Computed values

Li$_2$AgSb (F$\bar{4}$3m) | HSE06 | computed direct band gap 0.84 eV
IrSBr (Pmmn) | HSE06 | computed direct band gap 1.12 eV
SbCH$_2$Cl$_3$ (P2$_1$/m) | r2SCAN+D4 | computed direct band gap 2.95 eV
NiF3 (R-3) | r2SCAN+U | computed direct band gap 1.59 eV
BiTe2O5Cl (P4/mmm) | HSE06 | computed direct band gap 2.12 eV
Mg$_5$TeO$_6$(TeO$_3$)$_2$ (R3) | HSE06 | computed direct band gap 4.90 eV
Na$_3$LiCo$_2$O$_6$ (P1) | r2SCAN | computed direct band gap 1.10 eV
Ba3UO6 (R-3) | PBE | computed direct band gap 2.36 eV
Li$_7$N$_2$Cl (Cmcm) | HSE06 | computed direct band gap 2.98 eV
Ac$_3$Au$_3$As$_4$ (I$\bar{4}$3d) | HSE06 | computed direct band gap 0.65 eV
MgZnS$_2$ (I$\bar{4}$2d) | r2SCAN+rVV10 | computed direct band gap 3.38 eV
NbTeCl$_3$ (P$\bar{1}$) | HSE06 | computed direct band gap 2.07 eV